According to RPBE at r2SCAN's lattice, the Hf-Si pair (HfY–SiY) in cubic yttrium(III) oxide (charge 0, C1 symmetry, local vibrational mode: the 3rd highest of 3) (remark: its lab check passed, but had no case like this) has a harmonic wavenumber ν̃ of 686 cm⁻¹.

According to r2SCAN+rVV10//rev-vdW-DF2, the reaction H2* → 2 H* on Al-terminated Al3Ta(110) precovered with 3.6 N(CH3)2 per nm² (1.4 nm² cell) (remark: the same calculation in rev-vdW-DF2 missed its lab check on clean surfaces' barriers; the saddle is mainly another motion than the bond's breaking; it binds differently on the clean surface) has a transition-state energy relative to that on the clean surface, both referenced to the gas phase of -0.13 eV.

According to r2SCAN+rVV10, the etch step (*N)SiCl3 + HCl(g) + H2O(g) → *NH + H2O(g) + SiCl4(g) (HCl breaking the last Si-N back bond, with H2O as the proton's relay; once the site has reacted with 2 HCl) on Cl/NH-terminated β-Si3N4(0001) (6.0 Cl/nm², 6.0 NH/nm²) (1.50 nm² cell) (remark: includes the strain of a crowded layer) has a ZPE(TS) − ZPE(adsorbed reactant) of -0.06 eV, a zero-point vibrational energy (ZPVE) contribution to the transition state energy relative to isolated reactants of 0.08 eV, a ΔE_ZPE (coadsorption of both molecules, before reaction) of 0.14 eV and a zero-point energy correction to the reaction energy from separated reactants to separated products of 0.14 eV.

At the r2SCAN + T-matrix and Boltzmann transport level, Mn on Zn's site in wurtzite ZnO in P63mc (charge +1, 4 unpaired electrons, no free-carrier scattering, 1e20 defects/cm³, 300 K, relaxation-time approximation) (remark: this method missed its lab check on dopants that give free carriers; the defect's scattering is probably a little low; leaves out scattering by the defect's spin or reorientation) shows a frequency below which phonons carry 50% of the heat of 2.2 THz and a phonon MFP at 50% thermal conductivity accumulation of 77 nm.